Simulation summary

In3Al2AsN2P2 (space group Cm, #8) by PET-OMAD-S (machine-learned potential) → average volume per atom 19.1 Å³/atom
Ga3Al2N4As (space group R3m, #160) by OFR2 → average volume per atom 13.4 Å³/atom
MgCdZn2Te4 (space group R3m, #160) by r2SCAN meta-GGA → average volume per atom 31.5 Å³/atom
HfPd2Cu (space group I4/mmm) by rev-vdW-DF2 → average volume per atom 15.3 Å³/atom
TiIrAl3 (space group P3m1, #156) by HSE06 hybrid DFT → average volume per atom 16.7 Å³/atom
CoBi2O6 (space group P-31m) by r2SCAN+rVV10 → average volume per atom 12.4 Å³/atom
TiSi2C3 (space group P3m1, #156), P = 5 GPa by TM → average volume per atom 10.9 Å³/atom
AgBi3O6 (space group P2/m, #10) by PBEsol+D3(BJ) → average volume per atom 14.5 Å³/atom
PdCu4Sb (space group F-43m, #216), P = 4 GPa by DFT-LDA → average volume per atom 12.9 Å³/atom
Sc2SiGe (space group Amm2, #38) by DFT (PBEsol) → average volume per atom 18.1 Å³/atom
CaRhP (space group P6_3/mmc, #194) by DFT-LDA → average volume per atom 18.5 Å³/atom
Ti3Co2Cu3 (space group P-62m, #189) by SG4 → average volume per atom 13.0 Å³/atom
Zn5GaSn (space group P4/mmm) by AM05 → average volume per atom 17.5 Å³/atom
Be4S3O (space group P-43m, #215) by DFT-LDA → average volume per atom 11.8 Å³/atom
K2MnCl4Br2 (space group I4/mmm, #139), (001) biaxial strain, ε = +2.4% by r2SCAN meta-GGA → average volume per atom 27.6 Å³/atom
Hf2TiN (space group Cmmm) by r2SCAN meta-GGA → average volume per atom 16.4 Å³/atom